pristine Cu(111), ordered monolayer of the carboxylic acid C7H5F9O2 (R-COOH → RCOO* + ½ H2, R = 1H,1H,2H,2H-perfluorohexyl), 2-molecule cell, 3.64 molecules/nm²
functional: BEEF-vdW on rev-vdW-DF2 geometries
remark: not checked against measurements
reaction energy per molecule relative to the uncoated surface and gas-phase molecules (negative = favorable): -0.89 eV
work function Φ of the uncoated substrate: 4.97 eV

pristine W(110), ordered monolayer of the phosphonic acid C12H24F3O3P (R-PO(OH)2 → RPO3H* + ½ H2, R = 12,12,12-trifluorododecyl), 1-molecule cell, 3.54 molecules/nm²
functional: BEEF-vdW on rev-vdW-DF2 geometries
remark: not checked against measurements
reaction energy per molecule relative to the uncoated surface and gas-phase molecules (negative = favorable): -3.11 eV
work function Φ of the uncoated substrate: 5.05 eV

α-Al2O3 (surface orientation (0001), no adsorbates), ordered monolayer of the amine C18H39N (R-NH2 → RNH2*, R = octadecyl), 1-molecule cell, 2.56 molecules/nm²
functional: rev-vdW-DF2
remark: not checked against measurements
reaction energy per molecule relative to the uncoated surface and gas-phase molecules (negative = favorable): -3.25 eV
monolayer formation energy per unit area from the uncoated surface and the gas (negative if favourable): -8.3 eV/nm²

unmodified TiN (100) surface, ordered monolayer of the carboxylic acid C9H18O2 (R-COOH → RCOO* + ½ H2, R = octyl), 1-molecule cell, 3.74 molecules/nm²
functional: rev-vdW-DF2
remark: not checked against measurements
reaction energy per molecule relative to the uncoated surface and gas-phase molecules (negative = favorable): -2.88 eV
monolayer formation energy per unit area from the uncoated surface and the gas (negative if favourable): -10.7 eV/nm²
work function Φ of the uncoated substrate: 3.20 eV

bare wurtzite ZnO(10-10), ordered monolayer of the phosphonic acid C12H27O3P (R-PO(OH)2 → RPO3H* + H*, R = dodecyl, H* on a surface anion), 2.39 molecules per nm², 2 per cell
functional: r²SCAN+rVV10 on rev-vdW-DF2 geometries
remark: not checked against measurements
reaction energy per molecule relative to the uncoated surface and gas-phase molecules (negative = favorable): -4.36 eV

bare Ru(0001), ordered monolayer of the thiol C11H22S (R-SH → RS* + ½ H2, R = undec-10-enyl), 5.29 molecules per nm², 1 per cell
functional: optB88-vdW on rev-vdW-DF2 geometries
remark: not checked against measurements
reaction energy per molecule relative to the uncoated surface and gas-phase molecules (negative = favorable): -3.15 eV

OH-terminated α-quartz SiO2(0001) with 9.7 geminal OH groups per nm², ordered monolayer of the silanetriol C6H8O3Si (O-H* + R-Si(OH)3 → O-Si(OH)2R* + H2O, R = phenyl), 2-molecule cell, 3.25 molecules/nm²
functional: rev-vdW-DF2
remark: not checked against measurements; the silanes aren't cross-linked
reaction energy per molecule relative to the uncoated surface and gas-phase molecules (negative = favorable): -0.64 eV
monolayer formation energy per unit area from the uncoated surface and the gas (negative if favourable): -2.1 eV/nm²

β-Si3N4(0001) (6.0 OH/nm², 6.0 NH/nm²), ordered monolayer of the aminosilane C10H17NSi (O-H* + R-SiMe2(NMe2) → O-SiMe2R* + HNMe2, R = phenyl), 1-molecule cell, 2 molecules/nm²
functional: BEEF-vdW on rev-vdW-DF2 geometries
remark: not checked against measurements
reaction energy per molecule relative to the uncoated surface and gas-phase molecules (negative = favorable): -1.15 eV